[RPA@r2SCAN] 4H-gold (space group P63/mmc, hexagonal), initialized in the P63/mmc phase: energy relative to fcc = 14.28 meV/atom